First-principles data

With DFT (r2SCAN), we obtain for Pd₄Ni (R3̄m, No. 166) an absorption of a small sphere in water (400 to 700 nm) of 15 μm²/μm³ and an absorption of a small sphere in water (700 to 1350 nm) of 3.1 μm²/μm³. Calculations on Zn₃IrBa (Imma, No. 74) with DFT (r2SCAN) yield a permittivity at 633 nm (ε1) of 5.4 and a permittivity at 633 nm (ε2) of 9.8. Calculations on PaTl₂NaBr₈ (P2/m, No. 10) with r2SCAN+rVV10 yield a distance to the next valence band of 0.25 eV. With r2SCAN+rVV10, we obtain for Ba₄P₂O (I4mm, No. 107) a field gradient Vzz (O) of 3.69 ×10²¹ V/m², a field gradient's asymmetry (O) of 0.00, a quadrupole coupling size (O) of 2.28 MHz and a highest NQR line (O) of 0.685 MHz.